Relaxed structures from a DFT study of the aqueous cleavage of the Si-C bond of Si(OH)3-CH2Si(OH)3 (a cluster model of SiC or SiCO) by water; 3 further explicit waters

They can include metastable forms and fragments. Learned potentials proposed many of the starting structures.

The reactants' complex (1 C, 16 H, 10 O and 2 Si atoms, singlet), relaxed in B3LYP-D4 in a continuum of water:
29
pbc="F F F"
O -1.418 -0.506 1.125
Si -1.887 -0.13 -0.417
O -2.435 1.417 -0.477
O -3.141 -1.124 -0.793
C -0.542 -0.469 -1.643
Si 1.063 0.454 -1.556
O 0.906 2.081 -1.688
O 1.846 0.172 -0.131
O 1.958 -0.055 -2.842
O 0.522 1.192 2.035
O 2.199 -2.38 0.521
O -0.498 3.138 0.424
O -0.246 -2.973 1.555
H -0.77 0.093 1.574
H -1.839 2.134 -0.153
H -3.943 -1.086 -0.25
H -0.962 -0.308 -2.652
H -0.3 -1.545 -1.57
H 0.447 2.571 -0.964
H 2.011 -0.782 0.126
H 2.848 0.31 -2.961
H 1.179 0.857 1.377
H 0.95 1.154 2.904
H 2.858 -2.517 1.219
H 1.333 -2.656 0.918
H -0.116 2.643 1.187
H -0.566 4.067 0.691
H -0.727 -2.124 1.409
H -0.73 -3.629 1.031

The products' complex (1 C, 16 H, 10 O and 2 Si atoms, singlet), relaxed in B3LYP-D4 in a continuum of water:
29
pbc="F F F"
O -1.089 -2.251 0.339
Si -1.857 -0.835 -0.086
O -1.919 0.216 1.166
O -0.846 -0.295 -1.273
C -3.58 -1.141 -0.662
Si 2.407 -1.248 0.283
O 1.811 -0.189 -0.825
O 1.597 -2.662 0.208
O 3.95 -1.655 -0.076
O 1.311 2.46 -0.258
O -0.953 2.306 -1.814
O 2.388 -0.559 1.764
O 0.417 1.303 2.04
H -1.492 -2.8 1.029
H -1.079 0.607 1.519
H -0.951 0.659 -1.556
H -3.588 -1.854 -1.501
H -4.197 -1.556 0.152
H 0.852 -0.285 -1.069
H 0.612 -2.602 0.255
H 4.658 -1.032 0.141
H 2.037 3.098 -0.316
H 1.69 1.584 -0.51
H -0.123 2.526 -1.329
H -0.785 2.551 -2.737
H -4.048 -0.202 -0.999
H 1.681 0.109 1.953
H 0.719 1.905 1.315
H 0.378 1.842 2.845

An intermediate (1 C, 16 H, 10 O and 2 Si atoms, singlet), relaxed in B3LYP-D4 in a continuum of water:
29
pbc="F F F"
O -1.154 -1.11 3.192
Si -0.689 -0.428 1.761
O -0.204 1.105 2.102
O -2.017 -0.334 0.754
C 0.599 -1.461 0.952
Si 0.632 -1.422 -0.948
O 2.159 -0.475 -0.923
O 1.319 -2.751 -1.729
O -1.013 -2.148 -1.055
O -0.052 2.258 -1.369
O 1.806 1.808 0.371
O -2.374 2.173 -0.288
O -0.02 -0.178 -1.967
H -1.8 -0.643 3.743
H 0.529 1.464 1.548
H 2.614 2.311 0.556
H 0.367 -2.506 1.222
H 1.583 -1.225 1.387
H 2.451 -0.197 -1.805
H 2.281 -2.686 -1.811
H -1.073 -3.036 -0.676
H -0.963 2.331 -0.897
H -0.909 -0.402 -2.285
H -1.936 -0.999 0.022
H 2.074 0.947 -0.079
H -2.33 1.271 0.12
H -2.538 2.783 0.448
H -0.014 1.257 -1.681
H 0.674 2.295 -0.665
